DFT results

Crystal  Space group  Case  Functional  Remark  Result
Sb4Te3  R-3m  manganese-on-antimony substitution (6-fold site), 1/28 substitution  PBEsol  -  ΔE_sub 0.3 eV
TlNa2As  P2_1/m  -  r²SCAN  -  theoretical energy band gap 0.5 eV
MoPd4  I4/m  -  HISS  -  N(E) within ~0.4 eV of EF 0.533 states/eV per atom
CrMgRbCsH6  P3m1  -  HSE06  -  volume per atom 17 Å³/atom
Ag3Sb  P6_3/mmc  -  PBEsol+D3  -  N(E) within ~0.4 eV of EF 0.283 states/eV per atom
AlCo2U2  P4/mbm  (100) surface plane, slab thickness = 7.0 Å  GAM  doubtful  total magnetic moment per atom 0.8 μ_B/atom
SnNbTi2  Fm-3m  neutral missing titanium atom, 32-atom host supercell  r²SCAN  -  N(E) within ~0.4 eV of EF 0.777 states/eV per atom
AlBN2  R3m  (11-20) surface plane, slab thickness = 5.7 Å  LAK  -  theoretical energy band gap 3.2 eV